crystal & space group & method & valence-band spin-splitting energy [meV] & energy separation of the spin-split conduction bands [meV] \\
\hline
AlPO4 & I-4 & r²SCAN + spin-orbit coupling & 0.00 & 0.00 \\